1. GaAl2P3 [I-4m2], +1% biaxial strain in the (001) plane: PBEsol+D3(BJ) volume 20.3 A^3/atom
2. cubic ScPtCuIn [F$\bar{4}$3m]: HSE06 hybrid DFT lowest Γ-point phonon frequency excluding acoustic modes (imaginary reported as negative) 77.44 cm^-1
3. monoclinic YScS$_{3}$ [C2/m]: HSE06+D3(BJ) K$_{0}$ 45 GPa
4. monoclinic KAsF$_{4}$ [C2], +1.5% equibiaxial strain in (001), other strain components zero: r²SCAN+D3(BJ)-ATM (remark: without LO-TO splitting) highest Γ-point phonon frequency 619 cm^-1
5. monoclinic NaC$_{2}$Se$_{2}$ [C2/m]: GGA-PBEsol mean first-shell distance ⟨R⟩ for the Se site 1.807 Å
6. triclinic AgTeS [P1]: OFR2 (remark: doubtful: it includes the strain energy of another functional's geometry) energy relative to the composition-weighted average of AgS$_{2}$ and AgTe$_{2}$ in their Cc forms 49.84 meV/atom
7. monoclinic BaSrPtBr [P2$_{1}$/m]: HSE06 hybrid DFT volume 33.1 A^3/atom
8. Sc4PAsBi2 [P2/m], at 1.5 GPa: GGA-PBEsol volume 21.9 A^3/atom
9. rhombohedral MgPb$_{3}$Se$_{3}$Te [R3m]: r²SCAN+SOC computed E$_{g}$^dir 1.434 eV
10. rhombohedral In$_{3}$GaAlSb$_{5}$ [R3m], +3% shear, axes [0001] and [1$\bar{1}$00]: GGA-PBEsol lowest Γ-point phonon frequency excluding acoustic modes (imaginary reported as negative) 25.91 cm^-1
11. tetragonal Mn$_{4}$Pt$_{3}$Ni [P4/mmm], lattice parameters set to Mn$_{4}$Co$_{3}$Ni values: r2SCAN meta-GGA (remark: without LO-TO splitting) highest Γ-point phonon frequency 382 cm^-1
12. La2O3 [R-3c]: r2SCAN meta-GGA a-axis lattice constant 6.251 Å, c-axis length 15.63 Å, mass per unit volume 6.138 g cm⁻³, average distance from each atom to its closest neighbor 2.401 Å; vs experiment: La2O3 (P-3m1): density 6.51 g/cm³ (approximate)
13. trigonal InGa$_{7}$Se$_{6}$S$_{2}$ [P3m1], pressure: 0.5 GPa: r²SCAN+D3(BJ) volume 23.9 A^3/atom
14. tetragonal Cu$_{2}$CdTiS$_{4}$ [I$\bar{4}$2m]: DFT-LDA conduction-band effective mass 0.81 m₀
15. tetragonal Ir$_{2}$PdGe$_{3}$ [P4/mmm]: GGA-PBEsol C33 210.2 GPa, C44 28.85 GPa, Drude plasma energy ħω_p averaged over directions 5.583 eV, in-plane Drude plasma frequency 5.319 eV, free-carrier plasma energy in the c direction 6.077 eV, direction-averaged resistivity scaling figure of merit (ρ$_{0λ}$) 9.069 10⁻¹⁶ Ω m²
16. trigonal LaYCN$_{2}$O$_{2}$ [P3m1], pressure: 5 GPa: evGW0@PBEsol computed E$_{g}$^dir 5.620 eV
17. monoclinic Ta$_{3}$NbAsP$_{3}$ [Cm]: HISS computed bandgap 0.00 eV
18. cubic NiAu$_{3}$Al$_{8}$ [Pm$\bar{3}$m]: optB88-vdW formation energy per atom -0.51 eV/atom
19. BaScP [P4/nmm]: HSE06 hybrid DFT volume 32.0 A^3/atom
20. rhombohedral LiSr$_{2}$O$_{6}$I [R$\bar{3}$]: r2SCAN meta-GGA formation energy per atom -2.05 eV/atom
21. monoclinic CuAgHgSnSe$_{2}$Te$_{2}$ [C2]: r2SCAN meta-GGA shortest Sn–neighbor distance in the first coordination shell 2.606 Å, longest center-to-vertex distance in the Sn coordination polyhedron 2.782 Å
22. trigonal Sn$_{4}$TiS$_{4}$Se$_{6}$ [P3m1]: r²SCAN0 computed bandgap 2.02 eV
23. tetragonal GaBP$_{2}$ [P$\bar{4}$m2], -0.5% uniaxial strain parallel to [001]: GGA-PBEsol (remark: without LO-TO splitting) highest Γ-point phonon frequency 677 cm^-1
24. tetragonal NbMoPd [P4/nmm], under biaxial strain of +2% in the (001) plane: r2SCAN meta-GGA strain perpendicular to the (001) plane -1.891 %